Within r²SCAN, a B_Si-B_Si pair in 3C-silicon carbide [F-43m] (3C polytype, charge -1, Cs symmetry, local vibrational mode: the highest of 4, mostly of atoms other than the defect's B and B, in a phonon gap) is found to have a squared amplitude of the normalised mass-weighted eigenvector on a C atom 1.66 Å from the defect B, larger of 2 such values of 0.34, a lesser of the fractional contributions to the mode kinetic energy from the 2 C neighbours 1.66 Å away from the B of the defect of 0.30 and a modal KE fraction on the defect B with the smaller d_min(B–C) of 0.05. Within r²SCAN, a Zn_Al-C_O pair in corundum (alumina) (charge +2, C1 symmetry, local vibrational mode: the 2nd highest of 2, an asymmetric O-C-O stretch) is found to have a kinetic energy distribution (KED) fraction for the C atom in the defect of 0.50, a fraction of the mode's kinetic energy on one O atom 1.43 Å from the defect C atom of 0.17, a fraction of the mode's kinetic energy on one O atom 1.44 Å from the defect C atom of 0.11 and a tilt of the defect C atom's oscillation direction away from the c-axis of 89 deg. N on O's site next to a vacancy of O in HfSiO4 [I41/amd] (charge +3, C1 symmetry, local vibrational mode: the highest of 2, an asymmetric O-N-Si stretch, in a phonon gap) was studied in r²SCAN, where its fraction of the mode's kinetic energy on one O atom 1.57 Å from the defect N atom equals 0.48, its kinetic energy distribution (KED) fraction for the N atom in the defect equals 0.29, its kinetic energy fraction of the mode localized on a Si neighbor at 1.81 Å from the defect N equals 0.07, its fractional contribution to the mode kinetic energy from a Si atom in the neighbourhood of the defect equals 0.07 and its tilt of the defect N atom's oscillation direction away from the c-axis equals 39 deg. Mg on Hf's site next to Si on Hf's site in HfO2 [Pca21] (charge -2, C1 symmetry, local vibrational mode: the highest of 2, mainly a stretch of O-Si) was studied in r²SCAN (remark: the structure may be metastable in r2SCAN), where its fraction of the mode's kinetic energy on one O atom 1.68 Å from the defect Si atom equals 0.69, its kinetic energy distribution (KED) fraction for the Si atom in the defect equals 0.18 and its fraction of the mode's kinetic energy on one O atom 1.95 Å from the defect Si atom equals 0.02. Within r²SCAN, a Si_B-C_As pair in cubic boron arsenide [F-43m] (charge 0, C3v symmetry, local vibrational mode: the 4th highest of 9, mostly of atoms other than the defect's C and Si, 2-fold degenerate, in a phonon gap) is found to have a normalized kinetic energy distribution (KED) weight of the B atom contributing 4th most to the mode out of 4 nearby of 0.04. Within r²SCAN, a Mg_Ga-Fe_Ga pair in alpha-gallium nitride (charge -1, Cs symmetry, local vibrational mode: the 2nd highest of 3, in a phonon gap) is found to have a kinetic energy distribution (KED) fraction for the Mg atom in the defect of 0.43, a modal KE fraction (nearby Ga, maximum of 4 values) of 0.07, a fractional contribution of a nearby gallium atom to the kinetic energy of the mode (2nd highest of 4 such contributions) of 0.07, a fractional contribution to the mode kinetic energy from a Fe atom in the neighbourhood of the defect of 0.06, a fraction of the mode's kinetic energy on one N atom 2.04 Å from the defect Mg atom of 0.03 and a squared amplitude of the normalized mass-weighted eigenvector on a nearby Ga atom (3rd largest value among 4 such atoms) of 0.03. A H_i-Mg_C pair in diamond (carbon) (charge -1, Cs symmetry, local vibrational mode: the 3rd highest of 4, mostly of atoms other than the defect's H and Mg) was studied in r²SCAN (remark: may depend on the cell's size and k-points), where its lesser of the fractional contributions to the mode kinetic energy from the 2 C neighbours 2.00 Å away from the Mg of the defect equals 0.03. A B_Mg-Al_Mg pair in magnesium oxide [Fm-3m] (charge +2, Cs symmetry, local vibrational mode: the 4th highest of 4) was studied in r²SCAN, where its kinetic energy distribution (KED) fraction for the B atom in the defect equals 0.55, its fraction of the mode's kinetic energy on an O atom 1.41 Å from the defect's B (largest fraction among 3 such atoms) equals 0.08, its mode kinetic energy fraction on O at 1.41 Å from the defect B atom (2nd highest value among 3 such neighbors) equals 0.08, its fractional contribution to the mode's kinetic energy from the 3rd largest contributor of 3 oxygen atoms 1.41 Å from the defect's boron equals 0.08 and its angle of the mode eigenvector to a ⟨111⟩ axis at the defect's boron atom equals 0 deg. Within r²SCAN, a N_O-C_O pair in HZO [Pc] (polar orthorhombic phase, Hf and Zr in alternate (001) planes, charge +3, at a 4-fold site of O and a 3-fold site of O, C1 symmetry, local vibrational mode: the highest of 3, shared by the defect's C and N) (remark: the structure may be metastable in r2SCAN) is found to have a kinetic energy distribution (KED) fraction for the C atom in the defect of 0.55 and a kinetic energy distribution (KED) fraction for the N atom in the defect of 0.45. Na on Ca's site next to interstitial F in CaF2 [Fm-3m] (charge 0, Cs symmetry, local vibrational mode: the 2nd highest of 3, mainly a stretch of Ca-F) was studied in r²SCAN (remark: the structure may be metastable in r2SCAN; the structure changed as it relaxed; may lie within the host's longitudinal optical band), where its kinetic energy distribution (KED) fraction for the F atom in the defect equals 0.41, its kinetic energy fraction of the mode localized on a Ca neighbor at 2.29 Å from the defect F equals 0.15, its fractional contribution to the kinetic energy of the mode from one fluorine atom located 1.76 Å from the defect fluorine equals 0.09, its fractional contribution to the kinetic energy of the mode from one fluorine atom located 1.69 Å from the defect fluorine equals 0.09, its kinetic energy distribution (KED) fraction for the Na atom in the defect equals 0.02 and its angle of the mode eigenvector to a ⟨110⟩ axis at the defect's fluorine atom equals 1 deg. An Y_Zr-C_O pair in monoclinic zirconia (charge +3, at a 3-fold site of O, C1 symmetry, local vibrational mode: the 2nd highest of 3, mainly a stretch of O-C) was studied in r²SCAN, where its kinetic energy distribution (KED) fraction for the C atom in the defect equals 0.66, its fraction of the mode's kinetic energy on one O atom 1.32 Å from the defect C atom equals 0.28 and its fraction of the mode's kinetic energy on one O atom 1.30 Å from the defect C atom equals 0.04. Within r²SCAN, Na on Zn's site next to S on O's site in wurtzite ZnO [P63mc] (charge +1, C1 symmetry, local vibrational mode: the 3rd highest of 3 found about its light atoms, an asymmetric Zn-S-Na stretch, in a phonon gap) is found to have a kinetic energy distribution (KED) fraction for the S atom in the defect of 0.61, a kinetic energy fraction of the mode localized on a Zn neighbor at 2.31 Å from the defect S of 0.14, a kinetic energy fraction of the mode localized on a Na neighbor at 2.71 Å from the defect S of 0.09, a kinetic energy fraction of the mode localized on a Zn neighbor at 2.29 Å from the defect S of 0.03, a fraction of the mode's kinetic energy on one O atom 1.72 Å from the defect S atom of 0.02 and a tilt of the defect S atom's oscillation direction away from the c-axis of 34 deg. A H_i-Nb_W pair in 2H-tungsten disulfide [P63/mmc] (2H polytype, at the measured lattice, charge 0, C2v symmetry, local vibrational mode: the highest of 5) was studied in r²SCAN, where its kinetic energy distribution (KED) fraction for the H atom in the defect equals 0.99 and its tilt of the defect H atom's oscillation direction away from the c-axis equals 90 deg. Within r²SCAN, a v_O-Al_La pair in hexagonal lanthanum oxide (charge -1, at a 4-fold site of O, C1 but nearly Cs symmetry, local vibrational mode: the highest of 2) is found to have a fraction of the mode's kinetic energy on one O atom 1.84 Å from the defect Al atom of 0.39, a kinetic energy distribution (KED) fraction for the Al atom in the defect of 0.29, a fraction of the mode's kinetic energy on one O atom 1.85 Å from the defect Al atom of 0.14 and a tilt of the defect Al atom's oscillation direction away from the c-axis of 90 deg. Within r²SCAN, interstitial H next to interstitial H in cubic Sc2O3 [Ia-3] (charge 0, C1 symmetry, local vibrational mode: the 2nd highest of 4, a rattling of H2 mixed with its rotation, which is far from harmonic) (remark: the structure may be metastable in r2SCAN) is found to have a proportion of the vibrational mode's kinetic energy carried by the other atom of the defect's H pair of 0.85, a fractional contribution of one of the defect's two hydrogen atoms to the kinetic energy of the mode of 0.13 and an angular deviation from ⟨110⟩ of the motion of the other atom of the defect's hydrogen pair of 24 deg. Within r²SCAN, a H_i-Ga_As pair in zincblende gallium arsenide [F-43m] (charge -1, Cs symmetry, local vibrational mode: the 3rd highest of 3, a bend or wag of H across its bonds to Ga and Ga) (remark: the cell may be too small; less sure, as it changed much with one k-point) is found to have a kinetic energy distribution (KED) fraction for the H atom in the defect of 0.91 and an angle of the mode eigenvector to a ⟨110⟩ axis at the defect's hydrogen atom of 0 deg. Within r²SCAN, C on As's site in zinc-blende AlAs [F-43m] (charge -1, Td symmetry, local vibrational mode: the 4th highest of 4, mostly of atoms other than the defect's C, 3-fold degenerate, in a phonon gap) is found to have a fraction of the mode's kinetic energy on an Al atom 2.03 Å from the defect's C (largest fraction among 4 such atoms) of 0.13, a mode kinetic energy fraction on Al at 2.03 Å from the defect C atom (2nd highest value among 4 such neighbors) of 0.13, a fractional contribution to the mode's kinetic energy from the 3rd largest contributor of 4 aluminum atoms 2.03 Å from the defect's carbon of 0.13, a fraction of the mode's kinetic energy on one Al atom 2.03 Å from the defect C (4th largest among 4 such Al atoms) of 0.12, a kinetic energy distribution (KED) fraction for the C atom in the defect of 0.09 and a modal KE fraction (nearby As, maximum of 5 values) of 0.03. Within r²SCAN, a Se_P-C_P pair in zincblende indium phosphide [F-43m] (charge 0, Cs symmetry, local vibrational mode: the 3rd highest of 3, mainly a stretch of In-C) is found to have a kinetic energy distribution (KED) fraction for the C atom in the defect of 0.95, a fraction of the mode's kinetic energy on one In atom 2.24 Å from the defect C atom of 0.03 and an angle of the mode eigenvector to a ⟨111⟩ axis at the defect's carbon atom of 8 deg. Within r²SCAN, a v_Sb-Si_Sb pair in zincblende gallium antimonide [F-43m] (charge +2, Cs symmetry, local vibrational mode: the 3rd highest of 3, mainly a stretch of Ga-Si) is found to have a kinetic energy distribution (KED) fraction for the Si atom in the defect of 0.74, a kinetic energy fraction of the mode localized on a Ga neighbor at 2.45 Å from the defect Si of 0.16, a kinetic energy fraction of the mode localized on a Ga neighbor at 2.38 Å from the defect Si of 0.07 and an angle of the mode eigenvector to a ⟨110⟩ axis at the defect's silicon atom of 17 deg. A Si_Y-Ge_Y pair in bixbyite yttrium oxide (charge 0, C1 symmetry, local vibrational mode: the 4th highest of 4, mainly a stretch of O-Si) was studied in r²SCAN, where its kinetic energy distribution (KED) fraction for the more strongly contributing of 2 O atoms located 1.69 Å from the defect Si equals 0.52, its kinetic energy distribution (KED) fraction for the Si atom in the defect equals 0.20, its fraction of the mode's kinetic energy on one O atom 1.65 Å from the defect Si atom equals 0.13, its fraction of the mode's kinetic energy on an O atom 1.69 Å from the defect's Si (smaller fraction of 2 such atoms) equals 0.07 and its fraction of the mode's kinetic energy on one O atom 1.68 Å from the defect Si atom equals 0.03. A H_i-O_P pair in zincblende gallium phosphide [F-43m] (charge 0, C3v symmetry, local vibrational mode: the highest of 4, mainly a stretch of Ga-H) was studied in r²SCAN (remark: the cell may be too small), where its kinetic energy distribution (KED) fraction for the H atom in the defect equals 0.99 and its angle of the mode eigenvector to a ⟨111⟩ axis at the defect's hydrogen atom equals 0 deg. Within r²SCAN, a F_O-C_O pair in bixbyite indium oxide [Ia-3] (charge +1, C1 symmetry, local vibrational mode: the highest of 3, mainly a stretch of In-C) is found to have a kinetic energy distribution (KED) fraction for the C atom in the defect of 0.73, a fraction of the mode's kinetic energy on one O atom 1.58 Å from the defect C atom of 0.17, a fraction of the mode's kinetic energy on one In atom 2.12 Å from the defect C atom of 0.03, a fractional contribution to the mode kinetic energy from an O atom in the neighbourhood of the defect of 0.02 and an angle of the mode eigenvector to a ⟨111⟩ axis at the defect's carbon atom of 16 deg. Within r²SCAN, a Si_Ge-Ga_Ge pair in diamond-cubic germanium [Fd-3m] (at the measured lattice, charge -1, C3v symmetry, local vibrational mode: the 2nd highest of 2, 2-fold degenerate) is found to have a kinetic energy distribution (KED) fraction for the Si atom in the defect of 0.79, a fraction of the mode's kinetic energy on a Ge atom 2.40 Å from the defect's Si atom (largest fraction among 3 such atoms) of 0.07, a mode KE fraction on one Ge at 2.40 Å from defect Si (2nd highest of 3 values) of 0.07 and a fraction of the mode's kinetic energy on a Ge atom 2.40 Å from the defect's Si atom (3rd largest fraction among 3 such atoms) of 0.07. A H_i-Sn_In pair in CuAu-I ordered GaInAs2 [P-4m2] (In and Ga in alternate (001) planes (the real alloy is mostly random), charge 0, Cs symmetry, local vibrational mode: the 3rd highest of 3, a bend or wag of H across its bond to Sn) was studied in r²SCAN, where its kinetic energy distribution (KED) fraction for the H atom in the defect equals 0.98 and its tilt of the defect H atom's oscillation direction away from the c-axis equals 90 deg. An O_S-F_S pair in molybdenite (molybdenum disulfide) [P63/mmc] (2H polytype, at the measured lattice, charge -1, Cs symmetry, local vibrational mode: the 2nd highest of 4) was studied in r²SCAN (remark: may lie within the host's longitudinal optical band), where its kinetic energy distribution (KED) fraction for the O atom in the defect equals 0.87, its kinetic energy fraction of the mode localized on a Mo neighbor at 2.06 Å from the defect O equals 0.05, its kinetic energy fraction of the mode localized on a Mo neighbor at 2.07 Å from the defect O equals 0.05 and its tilt of the defect O atom's oscillation direction away from the c-axis equals 89 deg. Within r²SCAN, a H_i-H_i pair in quartz-type germanium dioxide (charge 0, C2 symmetry, local vibrational mode: the 4th highest of 5, mainly a rattling of the whole H2 molecule, in a phonon gap) (remark: may lie within the host's longitudinal optical band) is found to have a proportion of the vibrational mode's kinetic energy carried by the other atom of the defect's H pair of 0.45, a fractional contribution of one of the defect's two hydrogen atoms to the kinetic energy of the mode of 0.44, a fractional contribution to the mode kinetic energy from an O atom in the neighbourhood of the defect of 0.02 and an angle of the mode eigenvector to the crystallographic c axis at the second of the defect's two hydrogen atoms of 87 deg. A P_Te-Ag_Cd pair in sphalerite-type cadmium telluride (charge +2, Cs symmetry, local vibrational mode: the 2nd highest of 4) was studied in r²SCAN (remark: the structure may be metastable in r2SCAN), where its kinetic energy distribution (KED) fraction for the P atom in the defect equals 0.86, its squared amplitude of the normalised mass-weighted eigenvector on a Te atom 2.58 Å from the defect P, larger of 2 such values equals 0.07, its lesser of the fractional contributions to the mode kinetic energy from the 2 Te neighbours 2.58 Å away from the P of the defect equals 0.07 and its angle of the mode eigenvector to a ⟨110⟩ axis at the defect's phosphorus atom equals 0 deg.